DFT results

ordered ZrSi₀.₅Ge₀.₅ [No. 47] by PBE → lattice constant a 3.825 angstrom, b-axis lattice constant 3.962 angstrom, cell length c 4.984 angstrom, ρ 6.226 g/cm3, average nearest-neighbor distance ⟨dNN⟩ 2.754 angstrom, average distance from Zr to its 4 nearest neighbors 2.754 angstrom
ordered Hf₀.₅Zr₀.₅Se₂ [No. 7] by PBE → lattice constant a 6.420 angstrom, b-axis lattice constant 6.723 angstrom, cell length c 6.486 angstrom, ρ 6.948 g/cm3, average nearest-neighbor distance ⟨dNN⟩ 2.656 angstrom, lattice parameter β (conventional cell) 90.51 deg
VSnS₄ [No. 10] by PBE+D3(BJ) → lattice constant a 5.419 angstrom, b-axis lattice constant 3.441 angstrom, cell length c 6.268 angstrom, ρ 4.232 g/cm3, lattice parameter β (conventional cell) 90.78 deg
NbAs [No. 109], P incorporated on the As sublattice (P_As), 1/18 substitution by r²SCAN → lattice constant a 3.452 angstrom, mean dopant-site bond length (CN = 6) 2.576 angstrom, atomic volume change ΔΩ/Ω0 -0.520 %
Sn₃Ge₂SiN₈ [No. 6] by PBEsol → lattice constant a 8.362 angstrom, b-axis lattice constant 3.214 angstrom, cell length c 8.421 angstrom, lattice parameter β (conventional cell) 119.5 deg
MgScGaO₄ [No. 160] by PBEsol → lattice constant a 3.297 angstrom, cell length c 25.04 angstrom, ρ 4.289 g/cm3, average nearest-neighbor distance ⟨dNN⟩ 1.970 angstrom, shortest interatomic distance 1.904 angstrom
Ge₁₁Si [No. 156] by PBEsol → lattice constant a 4.005 angstrom, cell length c 19.61 angstrom
tetragonal rutile SnO₂, H incorporated on the O sublattice (H_O), 1/16 substitution by PBE → lattice constant a 4.863 angstrom, cell length c 3.272 angstrom, mean dopant-site bond length (CN = 3) 2.178 angstrom, atomic volume change ΔΩ/Ω0 2.223 %
KNbSe₂ [No. 194], As incorporated on the Se sublattice (As_Se), -2% (0001) epitaxial strain, dopant fraction 1/16 by PBE → lattice constant a 3.553 angstrom, cell length c 16.54 angstrom, mean dopant-site bond length (CN = 3) 2.622 angstrom, atomic volume change ΔΩ/Ω0 0.209 %
rutile HfO₂ by r²SCAN → lattice constant a 4.838 angstrom, cell length c 3.220 angstrom, ρ 9.273 g/cm3, average nearest-neighbor distance ⟨dNN⟩ 2.087 angstrom, shortest interatomic distance 2.087 angstrom [experiment: HfO2 (phase not stated): density = 10.108 g/cm³ (X-ray diffraction)]
AgAl [R-3m] by PBEsol → lattice constant a 2.917 angstrom, cell length c 13.20 angstrom, ρ 6.909 g/cm3, average nearest-neighbor distance ⟨dNN⟩ 2.770 angstrom, shortest interatomic distance 2.770 angstrom
beta-La by r²SCAN → lattice constant a 5.295 angstrom, ρ 6.213 g/cm3, average nearest-neighbor distance ⟨dNN⟩ 3.744 angstrom, average distance from La to its 12 nearest neighbors 3.744 angstrom [experiment: a = 5.29 Å (fcc, 298 K), density = 6.19 g/cm³ (β (fcc, A1), phase stable above 310 C)]
ilmenite MgSnO₃ by PBEsol → lattice constant a 5.284 angstrom, cell length c 14.10 angstrom, ρ 5.581 g/cm3, average nearest-neighbor distance ⟨dNN⟩ 2.046 angstrom, shortest interatomic distance 2.042 angstrom [experiment: a = 5.25, c = 14.09 Å (ilmenite, X-ray diffraction)]
Li₂AgP [No. 194], Zn incorporated on the Ag sublattice (Zn_Ag), 1/6 substitution by PBEsol → lattice constant a 4.253 angstrom, cell length c 7.640 angstrom, mean dopant-site bond length (CN = 9) 2.652 angstrom, atomic volume change ΔΩ/Ω0 -0.837 %
W3VS8 [Pmm2] by r2SCAN+D3(BJ) → lattice constant a 3.169 angstrom, b-axis lattice constant 12.19 angstrom, cell length c 5.496 angstrom, ρ 6.718 g/cm3, average nearest-neighbor distance ⟨dNN⟩ 2.380 angstrom, average distance from W to its 6 nearest neighbors 2.399 angstrom
Sc₂Y₃AlN₆ [No. 10] by PBE → lattice constant a 5.733 angstrom, b-axis lattice constant 3.291 angstrom, cell length c 8.072 angstrom
LiI [Fm-3m] by PBEsol → lattice constant a 5.915 angstrom, ρ 4.295 g/cm3, average nearest-neighbor distance ⟨dNN⟩ 2.958 angstrom, shortest interatomic distance 2.958 angstrom [experiment: a = 6 Å (rock salt, X-ray diffraction), density = 4.06 g/cm³ (B1)]
Ta₂WN₃ [No. 189] by PBEsol → lattice constant a 5.155 angstrom, cell length c 2.884 angstrom, ρ 14.71 g/cm3, average nearest-neighbor distance ⟨dNN⟩ 2.049 angstrom, shortest interatomic distance 1.998 angstrom
Co4NiSi10 [P-1], Ir substituting for Co (site 2 of 2), 1 in 8 by PBE → lattice constant a 3.815 angstrom, b-axis lattice constant 6.611 angstrom, cell length c 8.573 angstrom, mean dopant-site bond length (CN = 8) 2.446 angstrom, atomic volume change ΔΩ/Ω0 2.116 %
ordered Al₀.₅Ga₀.₅Cl₃, Zn incorporated on the Ga sublattice (Zn_Ga) in a sheet, 1/4 substitution by PBEsol → lattice constant a 5.986 angstrom, height difference Δz between the highest and lowest atoms 2.718 angstrom, mean dopant-site bond length (CN = 6) 2.410 angstrom, change in the in-plane area per atom 0.083 %
InGa₅PAs₅ [No. 156] by PBEsol → lattice constant a 4.026 angstrom, cell length c 19.77 angstrom
SnSiO4 [C2221], P substituting for O (site 1 of 2), 1 in 16 by PBE → lattice constant a 7.602 angstrom, b-axis lattice constant 7.596 angstrom, cell length c 7.648 angstrom, mean distance between the dopant and the closest atom 2.257 angstrom, atomic volume change ΔΩ/Ω0 4.989 %
HfZrTi2N4 [Pmmm], Nb substituting for Zr, 1 in 4 by PBEsol → lattice constant a 3.099 angstrom, b-axis lattice constant 4.368 angstrom, cell length c 6.205 angstrom, mean dopant-site bond length (CN = 6) 2.193 angstrom, atomic volume change ΔΩ/Ω0 -0.842 %
ordered Mg₀.₅Zn₀.₅Se [No. 186], Sb incorporated on the Mg sublattice (Sb_Mg), x_Sb = 25% by PBEsol → lattice constant a 4.039 angstrom, cell length c 14.10 angstrom, mean dopant-site bond length (CN = 4) 2.892 angstrom, atomic volume change ΔΩ/Ω0 2.662 %